amorphous In-Ga-Zn oxide (In:Ga:Zn = 3:1:2), O atom (bonded to 3 In and 1 Zn; 3.76 Å from the defect) at interstitial H (charge -1; as H on metal; nearest metals Zn at 1.6 Å, Zn at 1.7 Å, Ga at 3.1 Å, In at 3.3 Å and In at 3.3 Å) by LAK on r2SCAN geometries (remark: such values missed their lab check; a learned potential made the glass; usually not the lowest form at this charge) → ¹⁷O quadrupole coupling constant (C_Q) 1.35 MHz
initially clean Mo(110) after adsorption of 3.6 Cl atoms per nm², surface unit cell of 0.84 nm² by r2SCAN+rVV10 (remark: this method missed its lab check on level shifts) → work function 4.54 eV, shift in work function (ΔΦ) caused by the surface modification -0.12 eV
β-carborundum, chromium-for-silicon substitution, defect charge +2, carrier-phonon scattering not included by HSE06 (partly with r2SCAN force constants) + T-matrix and Boltzmann transport (remark: the same calculation in r2SCAN missed its lab check on dopants that give free carriers; the defect's scattering is probably a little low; may not be converged in the phonon mesh; from a small supercell, whose images affect the defect strongly) → κ_lat(300 K) at a defect concentration of 1×10¹⁷ cm⁻³ 540 W/(m K), phonon thermal conductivity at room temperature and a defect density of 1 × 10¹⁸ cm⁻³ 532 W/(m K), k_L (300 K, defect conc. 1e19 cm⁻³) 472 W/(m K), phononic thermal conductivity at room temperature with 1 × 10²⁰ defects per cubic centimeter 291 W/(m K), lattice thermal conductivity at room temperature for a defect concentration of 1 × 10²¹ cm⁻³ 130 W/(m K)
gas-phase dissociative ionization e⁻ + Hf(OMe) → Hf⁺ + OCH3 + 2 e⁻ by B2GP-PLYP-D3(BJ)//ωB97X-D3(BJ) (remark: not checked against measurements; an atom's spin-orbit lowering may be too small) → reaction threshold energy from thermochemistry at 0 K 11.80 eV
tetragonal KNbO3(001) thin film (space group P4mm) with silver (001) top and bottom electrodes shorted together, 16 cation planes thick, ending in NbO2 below and KO above, fcc Ag strained to fit the film, abrupt single-domain model, polarized toward the top interface, planes counted from the interface that the polarization points away from by r2SCAN+rVV10 (remark: not checked against measurements) → out-of-plane polar offset Δz(cation–anion) at cation plane 7 0.20 Å, out-of-plane polar offset Δz(cation–anion) at cation plane 8 0.15 Å, out-of-plane polar offset Δz(cation–anion) at cation plane 9 0.20 Å, out-of-plane polar offset Δz(cation–anion) at cation plane 10 0.15 Å, out-of-plane polar offset Δz(cation–anion) at cation plane 11 0.20 Å, out-of-plane polar offset Δz(cation–anion) at cation plane 12 0.15 Å
Ti4 cluster on freestanding monolayer MoS2 with one in 16 top S atoms missing, lowest-lying isomer found, unreacted with the support by rev-vdW-DF2 (remark: the same calculation in r2SCAN+rVV10 missed its lab check; rests on an intact structure that is metastable against reacting with the surface; the flat form isn't level) → ΔE per atom relative to bulk metal 1.02 eV, per-atom atomisation energy of the adsorbed cluster into gas-phase atoms, leaving the clean slab 4.37 eV
wurtzite GaN doped with 8.33% Gd on the cation sites, cell relaxed to zero stress, single Ga44Gd4N48 SQS, lowest-energy polarization inversion path found with no imposed uniformity, 48 f.u. by HSE06 on r2SCAN+rVV10 geometries (remark: 4f levels left out) → calculated band gap (at the transition state) 2.97 eV
the reaction Pt(CH3)3Cp(g) + SiH4(g) → PtSi(s) + CpH(g) + 3/2 C2H4(g) + 3 H2(g) by r2SCAN+rVV10//rev-vdW-DF2 (remark: this method missed its lab check, putting depositions too far uphill) → E_elec(products) − E_elec(reactants) -1.13 eV, thermodynamic driving force as ΔG of reaction at 200 °C, each gas at 1 bar -3.45 eV, thermodynamic driving force as ΔG of reaction at 300 °C, each gas at 1 bar -3.87 eV, thermodynamic driving force as ΔG of reaction at 400 °C, each gas at 1 bar -4.28 eV
Σ = 9 (114) symmetric tilt boundary about [1-10] in bcc tungsten decorated with interstitial carbon, one C per 0.21 nm² of grain boundary, 0 K tensile test along the boundary normal without Poisson contraction, 34-site bicrystal, smallest width 4.5 Å, boundary separation 13 Å, strain referenced to the pristine bicrystal length, tensile positive by r²SCAN → axial stress at an applied strain of 16.5% 42.9 GPa
HF adsorbed on clean Ge(100)-p(2×2) with tilted dimers, 6.3 molecules nm⁻², surface unit cell of 1.28 nm² by r2SCAN+rVV10 (remark: a rebuilt layer, which a real surface needn't reach; this method missed its lab check on level shifts) → vacuum-referenced valence-band maximum (VBM) of the slab -5.90 eV, CBM of the slab vs. vacuum -4.40 eV
gaseous V(CF3)4 by ωB97M-V//PBE0-D3(BJ) → ground-state spin multiplicity (2S+1) 2
gas-phase ligand exchange Cu(iPr-amd) + SiH2Cl2 → CuCl + SiH2ClN(C(CH3)(NCH(CH3)2))(CH(CH3)2), iPr-amd: N,N'-diisopropylacetamidinate by r2SCAN-D4//ωB97X-D3(BJ) (remark: not checked against measurements; the saddle lies below the separated products; a lower saddle may exist) → Δ‡H at 298 K (singlet PES, referenced to separated reactants) -67.8 kJ/mol
wurtzite GaN (space group P63mc), interstitial O, net spin 1 μB at charge +1 and 0 μB at charge 0 by r²SCAN (remark: the same atoms are lower as another defect; such energies were too low in their lab check) → E_em for electron capture at q = +1 (vertical, if radiative) 0.86 eV, vertical excitation energy from the VBM to the defect level, initial charge state +1 1.51 eV
amorphous SiBCN with 8% H (modelled as Si28B24N54C8H10), reaction Si-N + HF → Si-F + H-N of one molecule with one Si-N bond, at one 1.78 Å bond picked as typical, with the attacked Si bonded to 4 N, and the leaving N to 3 Si at angles of 111° and 122° to the bond by PBE0-D3(BJ) on r2SCAN+rVV10 geometries (remark: barely checked against measurements; the glass is a bond-switching model; this glass's gap and easiest reactions may be those of defects; probably about 0.2 eV too low, to judge by coupled cluster on molecules) → transition-state energy relative to the gas-phase molecule and pristine glass 0.99 eV, E_TS − E(lowest state of the molecule beside the bond) 1.36 eV
c-boron nitride, hydrogen interstitial, 1 × 10²⁰ cm⁻³ neutral defects, each with 1 unpaired spin, at 300 K within the RTA by PBEsol (partly with r2SCAN force constants) + T-matrix and Boltzmann transport (remark: the same calculation in r2SCAN missed its lab check; leaves out scattering by the defect's spin or reorientation; from a small supercell, whose images affect the defect strongly) → phonon frequency f_50 at 50% of the accumulated κ_ph 8.0 THz, phonon MFP at 50% thermal conductivity accumulation 430 nm
initially clean Al(110) after adsorption of 26.7 H atoms per nm², surface unit cell of 0.90 nm² by r2SCAN+rVV10 (remark: a rebuilt layer, which a real surface needn't reach) → pre-modification mean Bader charge, lifted surface Al bonded to 6 added H -0.07 e, final mean Bader charge on lifted surface Al with 6 bonds to added H 2.36 e, mean interatomic distance r(Al–Al) in the intact back bonds before the surface is modified, for a lifted surface Al that goes on to bind 6 added H 2.820 Å, mean Al–Al back-bond length after modification (intact bonds, lifted surface Al bound to 6 added H) 2.820 Å
reaction 5 MoO2Cl2(g) + 22 SiHCl3(g) → Mo5Si3(s) + 19 SiCl4(g) + H2(g) + 10 H2O(g) by optB88-vdW//rev-vdW-DF2 (remark: this method missed its lab check, putting depositions too far uphill) → E_elec(products) − E_elec(reactants) -5.77 eV, thermodynamic driving force as ΔG of reaction at 200 °C, each gas at 1 bar -4.25 eV, thermodynamic driving force as ΔG of reaction at 300 °C, each gas at 1 bar -4.22 eV, thermodynamic driving force as ΔG of reaction at 400 °C, each gas at 1 bar -4.18 eV
1L-GeS in the SnS-type phase, at +2% strain along the zigzag axis with the other axis held, in a form with no polar shift, on the polar form's lattice by r²SCAN (remark: not checked against measurements) → total energy with respect to the polar structure 973.16 meV per 4-atom cell
gaseous AlH(nPr), name: hydrido(propyl)aluminium by binary-encounter-Bethe (BEB) theory on Hartree-Fock orbitals with an ωB97M-V threshold (remark: not checked against measurements) → electron-impact ionization rate constant (Maxwellian EEDF, T_e = 2 eV) 8.8e-16 m³/s, electron-impact ionization rate constant (Maxwellian EEDF, T_e = 3 eV) 4.6e-15 m³/s, electron-impact ionization rate constant (Maxwellian EEDF, T_e = 5 eV) 2.2e-14 m³/s, electron-impact ionization rate constant (Maxwellian EEDF, T_e = 10 eV) 9.8e-14 m³/s
CH3CH2CH2CH3 on Ir(111) by r2SCAN+rVV10//rev-vdW-DF2 (remark: the same calculation in rev-vdW-DF2 missed its lab check) → adsorption energy ΔE_ads (exothermic negative) -0.70 eV, formation energy (reference species: CH4(g), H2(g)) 1.51 eV
elementary step *Al(acac)Cl → *AlCl + *acac over Al/Co-terminated CoAl(110), acac: acetylacetonate by harmonic transition-state theory on optB88-vdW//rev-vdW-DF2 (remark: the same calculation in rev-vdW-DF2 missed its lab check on barriers; DFT didn't follow the whole path) → lg(k_rev/s⁻¹) at 300 °C, site-normalised, unit coverages 11.0
amorphous In-Ga-Zn oxide (In:Ga:Zn = 1:1:2), O atom (bonded to 1 In, 1 Ga and 2 Zn; 2.92 Å from the defect) at an O vacancy (charge +2; the missing O was bonded to 1 Ga and 2 Zn; nearest metals Zn at 2.4 Å, Zn at 2.5 Å, Ga at 3.0 Å, Zn at 3.6 Å and Zn at 3.6 Å) by HSE06 on r2SCAN geometries (remark: such values missed their lab check; a learned potential made the glass) → ¹⁷O quadrupole coupling constant (C_Q) -2.90 MHz
clean ruthenium (0001) surface, reaction Ru(chd)(CO)3 → Ru(chd)(CO)2* + CO* (Ru(chd)(CO)3 = tricarbonyl(1,3-cyclohexadiene)ruthenium) at a full inhibitor layer of aniline (bound by aniline → C6H6N* + ½ H2; 1.9 per nm²), less one molecule per cell,, 1.57 nm² supercell, gas pressure 10 Pa by transition-state theory on r2SCAN+rVV10 (remark: not checked against measurements; with estimated vibrations) → activation energy of the reaction from the adsorbed state, from the local Arrhenius slope at 250 °C 0.10 eV, log10 of the pre-exponential factor for the reaction from the adsorbed state in s⁻¹ at 250 °C 13.1, base-10 logarithm of the unimolecular rate constant from the adsorbed state in s⁻¹ at 250 °C 12.1, log10 of the reverse rate constant in s⁻¹ at 250 °C 7.5, log10 of the reactive sticking probability at 250 °C 0.0
aqueous-phase attack of the OH⁻ ion that cleaves the Si–N bond of SiH(OH)2-NHSiH3 (a cluster representing silicon nitride), explicit solvation by 3 further H2O, 1 mol dm⁻³ etchant, by an associative mechanism by PBE0-D3(BJ)/SMD//B3LYP-D4 (remark: this method missed its lab check; the change with temperature is unreliable; ωB97M-V's Si-N barriers are far below those from measured etch rates) → base-10 logarithm of the per-bond Eyring rate in s⁻¹ at 80 °C and an etchant concentration of 1 mol L⁻¹ 4.9